When the band of the O-H stretch of weakly hydrogen-bonded OH bonded to Si (one mode per cell) at the reacting site after the step O-H* + Si2Cl6 → O-Si(SiCl3)Cl2* + HCl (SiCl3 = trichlorosilyl) on amorphous SiO₂ surface carrying 4.1 × 10¹⁴ OH/cm² (in-plane cell area of 1.5 nm²) is calculated with rev-vdW-DF2 (remark: such values missed their lab check in r2SCAN+rVV10; one small patch, and a learned potential made the glass; the product may have lower forms), the harmonic wavenumber is 3560 cm-1.
When a Si interstitial (Siᵢ) in wurtzite cadmium sulphide in P6₃mc is calculated with r2SCAN+rVV10 (remark: the spin is unsure; a lower state may be missing), the unpaired electrons (charge +2) is 0.0, the unpaired electrons (charge +1) is 1, the unpaired electrons (charge 0) is 0.0 and the local moment on the Si atom (charge +1, in its PAW sphere) is 0.19 μB.
When a 6-atom copper nucleus on the clean monoclinic ZrO₂(1̄11) surface (most stable configuration found, no reaction with the surface) is calculated with HSE06+D3(BJ)//r2SCAN+rVV10 (remark: the same calculation in r2SCAN+rVV10 missed its lab check), the binding energy per atom against isolated adatoms (positive if bound) is 1.19 eV, the binding energy per atom against free atoms (positive if bound) is 2.46 eV and the energy to split into adsorbed clusters of 4 and 2 atoms is 1.41 eV.
We ran PBEsol on Cu ad-cluster of 5 atoms on Mo(110) (no reaction with the surface) (remark: the same calculation in r2SCAN+rVV10 missed its lab check) and found that its energy of the heaped or upright form less the flat-lying form is 0.99 eV.
When P substituting for Ga (P_Ga) in corundum-type gallium(III) oxide (with 1 × 10²⁰ cm⁻³ of charge-neutral defects) is calculated with PBEsol (partly with r2SCAN force constants) + T-matrix and Boltzmann transport (remark: the same calculation in r2SCAN missed its lab check), the lattice thermal conductivity at 300 K (perpendicular to c) is 13.4 W/(m K) and the lattice thermal conductivity at 300 K (along c) is 13.5 W/(m K).
We ran r2SCAN+rVV10 on O on B's site beside Cl on N's site in free-standing monolayer h-BN (remark: the same atoms are lower as another defect; depends on the cell's size; a lower bound, as the guest's own compounds aren't counted; not checked against measurements) and found that its formation energy when neutral (B-rich, with O from O2 gas and Cl from Cl2 gas) is 4.40 eV and its formation energy when neutral (N-rich, with O from O2 gas and Cl from Cl2 gas) is 4.40 eV.
We ran r2SCAN on diffusion of interstitial Ta in WSi₂ (tungsten disilicide) in I4/mmm (remark: not checked against measurements) and found that its migration barrier (within the (001) plane) is 1.93 eV, its upper bound on the migration barrier (in all three dimensions) is 4.05 eV, its energy of the true interstitial above the lowest form, where it takes a host atom's site is 0.49 eV and its migration barrier as a true interstitial, never resting on a host atom's site is 1.44 eV.
When the Σ11 (332)[1-10] symmetric tilt grain boundary in CsCl-type NiAl is calculated with r2SCAN, the shortest Al-Al distance is 2.80 Å, the shortest Al-Ni distance is 2.35 Å and the shortest Ni-Ni distance is 2.45 Å.
When a (001)-oriented TiO₂/HfO₂ superlattice in the rutile structure (3/3 cation-plane stacking, zero stress, Pm symmetry, ideal rutile axes a ≤ b) is calculated with r2SCAN+rVV10 (remark: not checked against measurements; functionals give different space groups; the cell is polar, so this may be a frozen ferroelectric's response; undoped rutile TiO2 comes out much too soft), the ionic polarization from formal charges is 8.1 μC/cm².
We ran optB88-vdW//rev-vdW-DF2 on the step in which adsorbed CH₃C(C)CHC(C)CH₃ and adsorbed O react to give adsorbed CH₃C(C)CHC(C)CH₂ and adsorbed OH on Ru(0001) (remark: the same calculation in rev-vdW-DF2 missed its lab check; the barrier may be too low, as DFT didn't follow the whole path) and found that its activation barrier from the separately adsorbed reactants is 1.62 eV.
We ran r2SCAN on r2SCAN+rVV10 geometries on the reaction Si-CH3 + H2 → Si-H + CH4 of one molecule with one Si-CH3 bond in amorphous organosilicate dielectric (SiCOH) averaging 0.67 methyl groups per silicon atom (simulated as Si₂₇C₁₈O₄₅H₅₄) (attack on Si bonded to 3 O and 1 C, cleaving one 1.84 Å bond to C that carries 3 H and 1 Si, at 107°, 112° and 113° to that bond, site chosen for low product energy) (remark: the same calculation in r2SCAN+rVV10 missed its lab check on reaction energies; the glass is a bond-switching model) and found that its reaction energy (from the free gas and the empty glass, with the by-product removed to the gas, negative if favourable) is -0.32 eV.
We ran ωB97M-V//ωB97X-D3(BJ) on gaseous Mo(CO)(PH3) (name: carbonyl(phosphine)molybdenum) (remark: the singlet is spin-contaminated, so the true gap is probably about twice this; a ground state's spin is unsure; the neutral has a lower form) and found that its electronic energy of the singlet relative to the triplet is 0.26 eV.
We ran rev-vdW-DF2 on the band of the bend of SiH bonded to three Si (2 modes per cell) at the reacting site after the step PH3(g) → PH2* + H* (at the two atoms of one dimer (bare Si and bare Si)) on clean Si(001)-(2×1) surface (in-plane cell area of 2.4 nm²) (remark: not checked against measurements; the product may have lower forms) and found that its infrared intensity (per cell, field normal to the surface) is 0.1 km/mol.
We ran HSE06 on r2SCAN geometries on an H atom (of a hydroxyl; nearest O at 0.980 and 1.79 Å; its O has In at 2.15 Å (which has 5 O), In at 2.22 Å (7 O)) at interstitial H (charge -1; as a hydroxyl; nearest metals Zn at 2.4 Å, In at 2.7 Å, In at 2.8 Å, Ga at 2.9 Å and In at 3.1 Å) in amorphous In-Ga-Zn oxide (In:Ga:Zn = 2:2:1) (remark: such values missed their lab check, which had only other elements; a learned potential made the glass; metals trap two of the electrons, and in HSE06 such forms are almost never as stable as charge +1) and found that its quadrupole coupling C_Q of ²H is 0.244 MHz and its field-gradient asymmetry η is 0.05.
When the dissociation of SiCl₂(OSiH₃) into SiCl(OSiH₃) and Cl in the gas phase is calculated with ωB97M-V//ωB97X-D3(BJ) (remark: not checked against measurements), the bond dissociation energy at 0 K is 2.63 eV.
When adsorbed CF₂ on amorphous InGaZnO₄ at an OH coverage of 6.9 groups per nm² (non-dissociative adsorption, θ = 0.86 nm⁻²) is calculated with HSE06-D3//r2SCAN+rVV10 (remark: not checked against measurements; one small patch, and a learned potential made the glass; the surface is metastable, as it has a lower form; a bond of the surface opens), the adsorption energy (negative if bound) is -2.45 eV.
When the gas-phase reaction Mn(acac)2 → Mn(acac) + acac (acac: acetylacetonato) is calculated with PBE0-D3(BJ), the Mn-O distance to the leaving ligand in the reactant is 2.023 Å, the total Wiberg-Mayer bond order to the leaving ligand is 0.56, the Bader charge on the leaving ligand in the reactant is -0.77 e and the electronic dissociation energy to unrelaxed fragments is 498 kJ/mol.
When the gas-phase dissociative electron attachment e⁻ + AlCl3(OH2) → AlCl2(OH2) + Cl⁻ is calculated with B2GP-PLYP-D3(BJ)//ωB97X-D3(BJ) (remark: not checked against measurements), the thermochemical threshold energy at 0 K is 1.70 eV.
When Ge-O bond cleavage in Ge(OH)₃-OH by HCl in aqueous solution (associative mechanism, 3 additional explicit waters, preformed etchant complex at 1 mol/L) is calculated with PBE0-D3(BJ)/SMD//B3LYP-D4 (remark: this method missed its lab check), the Gibbs energy barrier at 25 °C (largest rise from the reactants or any minimum reached first) is 25.1 kJ/mol and the log10 of the Eyring rate per bond in s⁻¹ (25 °C, 1 mol/L of preassociated etchant) is 8.4.
When the gas-phase DEA channel WCl₄(OH) + e⁻ → WCl₄⁻ + OH is calculated with PBE0-D3(BJ)//ωB97X-D3(BJ) (remark: not checked against measurements), the thermochemical threshold energy at 0 K is 1.33 eV.
We ran r2SCAN+rVV10 on a vacancy of Se beside a vacancy of Se across the layer in free-standing monolayer SnSe (puckered) (remark: depends on the cell's size; not checked against measurements) and found that its binding energy (positive if they attract) (between neutral defects) is 0.53 eV.
We ran r2SCAN+rVV10 on a 5-layer stack of InSe in AbbA BccB CaaC AbbA BccB stacking (site letters run upward through the stack, cations lowercase and anions uppercase) (remark: not checked against measurements) and found that its conduction band minimum relative to the vacuum above (at Γ) is -4.577 eV, its share of the conduction band minimum on layer 1 from the bottom is 13 %, its share of the conduction band minimum on layer 2 from the bottom is 22 %, its share of the conduction band minimum on layer 3 from the bottom is 27 %, its share of the conduction band minimum on layer 4 from the bottom is 24 % and its share of the conduction band minimum on layer 5 from the bottom is 15 %.
When layered hexagonal (held flat) GaN with Lu on 8.33% of the cation sites (clamped to the wurtzite phase's (0001) plane at +2% biaxial strain, one quasi-random Ga44Lu4N48 cell) is calculated with PBEsol (remark: the same calculation in HSE06 missed its lab check), the theoretical band gap (counting any defect levels) is 1.49 eV.
When gaseous InMe2Ph is calculated with PBE0-D3(BJ), the shortest In-C distance (centre to ligand) is 2.155 Å, the longest In-C distance (centre to ligand) is 2.159 Å, the intrinsic atomic orbital charge on the central In is 0.97 e and the Bader charge on the central In is 1.25 e.